Within r²SCAN with HSE06 band edges, a Hᵢ center in La₂Zr₂O₇ pyrochlore (at the chemical potential limit most favorable to the defect) (remark: further charges may be stable) is found to have a formation energy E_f of the defect with charge +1 for a Fermi level at the top of the valence band of -1.96 eV and a formation energy E_f of the defect with charge -1 for a Fermi level at the top of the valence band of 4.61 eV.

Within r²SCAN with HSE06 band edges, a N_S center in copper indium aluminum sulfide Cu₂InAlS₄ (I4̄2m) (at the chemical potential limit most favorable to the defect) (remark: further charges may be stable) is found to have a formation energy E_f of the defect with charge 0 for a Fermi level at the top of the valence band of 2.47 eV and a formation energy E_f of the defect with charge -1 for a Fermi level at the top of the valence band of 3.14 eV.

Ba vacancy in Ba3(BO3)As (P63/mmc) (site 4f at 1/3 2/3 0.6, in the growth that favours it most) was studied in r²SCAN with HSE06 band edges (remark: further charges may be stable), where its formation energy E_f of the defect with charge -1 for a Fermi level at the top of the valence band equals 2.26 eV and its formation energy E_f of the defect with charge -2 for a Fermi level at the top of the valence band equals 2.87 eV.

Within r²SCAN with HSE06 band edges, a Hᵢ center in monoclinic Bi₄Ti₃O₁₂ (at the chemical potential limit most favorable to the defect) (remark: further charges may be stable) is found to have a formation energy E_f of the defect with charge +1 for a Fermi level at the top of the valence band of -1.49 eV and a formation energy E_f of the defect with charge -1 for a Fermi level at the top of the valence band of 4.96 eV.

A Ni_Sn center in tin fluoride SnF₄ (I4/mmm) (at the chemical potential limit most favorable to the defect) was studied in r²SCAN+rVV10 with HSE06 band edges, where its formation energy E_f of the defect with charge 0 for a Fermi level at the top of the valence band equals 2.48 eV, its formation energy E_f of the defect with charge -1 for a Fermi level at the top of the valence band equals 4.72 eV and its formation energy E_f of the defect with charge -2 for a Fermi level at the top of the valence band equals 9.62 eV.

Within r²SCAN with HSE06 band edges, a Li_Mg center in magnesium nitride Mg₃N₂ (Ia3̄) (at the chemical potential limit most favorable to the defect) (remark: further charges may be stable) is found to have a formation energy E_f of the defect with charge 0 for a Fermi level at the top of the valence band of 1.93 eV and a formation energy E_f of the defect with charge -1 for a Fermi level at the top of the valence band of 2.80 eV.

Within r²SCAN+rVV10 with HSE06 band edges, a Sb_Sn center in silver tin selenide Ag₂SnSe₃ (Imm2) (at the chemical potential limit most favorable to the defect) is found to have a formation energy E_f of the defect with charge +1 for a Fermi level at the top of the valence band of 0.47 eV, a formation energy E_f of the defect with charge 0 for a Fermi level at the top of the valence band of 0.53 eV and a formation energy E_f of the defect with charge -1 for a Fermi level at the top of the valence band of 0.89 eV.

Within r²SCAN with HSE06 band edges, a N_O center in Ca₃SbBO₃ (P6₃/mmc) (at the chemical potential limit most favorable to the defect) (remark: further charges may be stable) is found to have a formation energy E_f of the defect with charge 0 for a Fermi level at the top of the valence band of 1.70 eV and a formation energy E_f of the defect with charge -1 for a Fermi level at the top of the valence band of 2.29 eV.